{"compound": "Pd6NiSb2", "space_group": "R-3m, rhombohedral", "method": "r2SCAN", "d ln μ/d ln V of the magnetic moment μ": 11.3, "bulk modulus (K) [GPa]": 151}
{"compound": "ZrMg6Y", "space_group": "P4/mmm, tetragonal", "method": "r2SCAN", "d ln μ/d ln V of the magnetic moment μ": 0.33, "bulk modulus (K) [GPa]": 48.0}
{"compound": "In6HfSc5", "space_group": "Immm, orthorhombic", "method": "r2SCAN", "d ln μ/d ln V of the magnetic moment μ": 0.34, "bulk modulus (K) [GPa]": 75.1}
{"compound": "CoMnScB2", "space_group": "I-4m2, tetragonal", "method": "r2SCAN", "d ln μ/d ln V of the magnetic moment μ": 1.95, "bulk modulus (K) [GPa]": 181}
{"compound": "MnCu3", "space_group": "I4/mmm", "method": "r2SCAN", "d ln μ/d ln V of the magnetic moment μ": 0.33, "bulk modulus (K) [GPa]": 135}
{"compound": "Al3Fe5B2", "space_group": "P4/mbm, tetragonal", "method": "r2SCAN", "d ln μ/d ln V of the magnetic moment μ": 1.89, "bulk modulus (K) [GPa]": 154}
{"compound": "Ni2Y2Se", "space_group": "R-3m, rhombohedral", "method": "r2SCAN", "d ln μ/d ln V of the magnetic moment μ": 0.52, "bulk modulus (K) [GPa]": 91.3}
{"compound": "FeN2Se2", "space_group": "C2/m, monoclinic", "method": "r2SCAN+rVV10", "d ln μ/d ln V of the magnetic moment μ": 0.41, "bulk modulus (K) [GPa]": 13.4}
{"compound": "FeNiSi2O6", "space_group": "C2/c, monoclinic", "method": "r2SCAN+U", "d ln μ/d ln V of the magnetic moment μ": 0.01, "bulk modulus (K) [GPa]": 89.8}
{"compound": "Zn2WTi5", "space_group": "I4/mmm, tetragonal", "method": "r2SCAN", "d ln μ/d ln V of the magnetic moment μ": 2.21, "bulk modulus (K) [GPa]": 128}
{"compound": "SnIn3La12", "space_group": "P4/mmm, tetragonal", "method": "r2SCAN", "d ln μ/d ln V of the magnetic moment μ": 8.73, "bulk modulus (K) [GPa]": 38.0}
{"compound": "Mn2Ti3Hf", "space_group": "P4/mmm, tetragonal", "method": "r2SCAN", "d ln μ/d ln V of the magnetic moment μ": 2.23, "bulk modulus (K) [GPa]": 78.3}
{"compound": "AlFeV", "space_group": "I4mm, tetragonal", "method": "r2SCAN", "d ln μ/d ln V of the magnetic moment μ": 4.20, "bulk modulus (K) [GPa]": 123}
{"compound": "Co3FeS4", "space_group": "P-43m", "method": "r2SCAN", "d ln μ/d ln V of the magnetic moment μ": 0.62, "bulk modulus (K) [GPa]": 44.3}
{"compound": "AlInZn2Y2", "space_group": "Cm, monoclinic", "method": "r2SCAN", "d ln μ/d ln V of the magnetic moment μ": -3.77, "bulk modulus (K) [GPa]": 70.1}
{"compound": "Cr2C", "space_group": "P-31m, trigonal", "method": "r2SCAN", "d ln μ/d ln V of the magnetic moment μ": 2.73, "bulk modulus (K) [GPa]": 155}